collision-limit rate theory on ωB97M-V//ωB97X-D3(BJ) run on gas-phase ligand exchange between ZrHF₃ and BH₃ to form ZrH₂F₂ and BH₂F (remark: not checked against measurements; no saddle was found, and the real rate may be far lower; the pair may be trapped as a complex) finished: log10 per-collision reaction probability (upper bound, 100 °C, high-pressure limit) = -10.7, log10 per-collision reaction probability (upper bound, 200 °C, high-pressure limit) = -8.3, log10 per-collision reaction probability (upper bound, 300 °C, high-pressure limit) = -6.8, log10 per-collision reaction probability (upper bound, 400 °C, high-pressure limit) = -5.7
collision-limit rate theory on ωB97M-V//ωB97X-D3(BJ) run on gas-phase reaction WOF₄ + CH₃C(O)OH → WO(CH₃C(O)O)F₃ + HF (remark: this method missed its lab check on rates; no saddle was found, and the real rate may be far lower; a second search found a slower path, over a saddle) finished: log10 per-collision reaction probability (upper bound, 100 °C, high-pressure limit) = -1.4, log10 per-collision reaction probability (upper bound, 200 °C, high-pressure limit) = -1.4, log10 per-collision reaction probability (upper bound, 300 °C, high-pressure limit) = -1.3, log10 per-collision reaction probability (upper bound, 400 °C, high-pressure limit) = -1.3